{"formula": "alpha-Ti", "sg": "#194", "case": "+1.2% biaxial strain in the (10-10) plane", "xc": "r²SCAN", "DOS within ~0.2 eV of EF [states/eV per atom]": 0.967, "Fermi velocity averaged over the Fermi surface [10⁵ m/s]": 3.016, "E_strained − E_unstrained [meV atom⁻¹]": 3.348, "average in-plane stress (tensile positive) [GPa]": 2.368}
{"formula": "CaLaZnCu", "sg": "P3m1", "xc": "DFT-LDA", "average volume per atom [Å³/atom]": 24.3}
{"formula": "SrMg2Bi2", "sg": "#139", "xc": "HSE", "average volume per atom [Å³/atom]": 31.0}
{"formula": "ZnS", "sg": "#156", "case": "-1.5% biaxial strain in the (10-10) plane", "xc": "GGA-PBEsol", "calculated VBM–CBM gap [eV]": 2.15, "measured": "unstrained ZnS (phase not stated): band gap = 3.6 eV (bulk)"}
{"formula": "SrCa2NSb", "sg": "P4/mmm", "xc": "WC", "remark": "doubtful: the gap is so narrow that the bands may be inverted", "mh* (harmonic average over directions) [m_0]": 0.130}
{"formula": "Ca2Co3Au", "sg": "R-3m", "xc": "vdW-DF-C09", "calculated VBM–CBM gap [eV]": 0.00}
{"formula": "BaYF5", "sg": "#123", "case": "-1.5% biaxial strain in the (001) plane", "xc": "r2SCAN+D3(BJ)", "minimum optical phonon frequency ω_min at the Γ point (imaginary modes negative) [1/cm]": 97.04, "relative permittivity εr (electronic contribution, averaged over directions)": 2.568, "n∞ (orientational average)": 1.603, "refractive index difference ne − no": -0.022}
{"formula": "Si2GeAl", "sg": "#8", "xc": "DFT-LDA", "DOS within ~0.2 eV of EF [states/eV per atom]": 0.341, "Fermi velocity averaged over the Fermi surface [10⁵ m/s]": 8.922}
{"formula": "MnPdNi10", "sg": "#12", "xc": "GGA-PBEsol", "net spin moment [μB/atom]": 0.81}
{"formula": "VNO2F6", "sg": "#65", "case": "at 3 GPa", "xc": "DSH", "calculated VBM–CBM gap [eV]": 7.90}
{"formula": "PbGeSi4", "sg": "#8", "xc": "GGA-PBEsol", "remark": "doubtful: it relaxed to a cell whose proportions differ from the given one's by over 8%", "highest Gamma-point phonon wavenumber of the calculated cell [1/cm]": 491.8}
{"formula": "La3YTe4F4", "sg": "#10", "xc": "r²SCAN", "mh* (harmonic average over directions) [m_0]": 0.491, "highest Gamma-point phonon wavenumber of the calculated cell [1/cm]": 406.7}